Calculated properties

Task: estimate the r2SCAN result for rhombohedral MgAl3 in #166.
Answer: crystallographic density Dx 2.51 g cm⁻³, E_compound − E_competing phases 51 meV/atom, atomisation energy per atom 3.08 eV atom⁻¹ and DOS at EF 0.39 per eV per atom

Q: What does Boltzmann transport at a constant relaxation time (r2SCAN's bands fitted to HSE06's, with spin-orbit coupling) give for BiCuTeSe in R3m (temperature: 300, bands: hse06, doping: 20)?
A: The n-type Seebeck coefficient S (CRTA, n = 10²⁰ cm⁻³, T = 300 K) is -38 μV/K, the transport effective mass of electrons for n = 10²⁰ cm⁻³ at room temperature is 0.25 m₀, the Nv*K* for electrons (n = 10²⁰ cm⁻³, T = 300 K) is 1.2, the doping-optimized n-type power factor at room temperature for a 10 fs scattering time is 2.0 μW/(cm K²), the peak thermoelectric power factor (PF) for electrons along the most favorable axis at room temperature with a constant relaxation time of 10 fs is 2.9 μW/(cm K²) and the peak σS² along the most favorable axis relative to σS² along the least favorable axis at equal n-type doping (300 K) is 25.8.